First-principles data

Q: What does WC give for CSnTeZn(11-20) (space group R3m) (7.6 Å film)?
A: The electron affinity is 4.34 eV.

Task: estimate the HSE06@PBE result for anticotunnite Cs2Se(001) (10.7 Å film).
Answer: electron affinity 1.06 eV

Q: What does WC give for ordered Cs0.5Rb0.5H(11-20) (space group R-3m) (4.4 Å film)?
A: The electron affinity is 0.78 eV.

In the lab, SZn (cubic, F-43m) shows an electron affinity of 3.9 eV (298 K).
Q: What does DFT (r2SCAN) give for 15R-SZn(11-20) (space group R3m) (5.7 Å film)?
A: The electron affinity is 3.24 eV.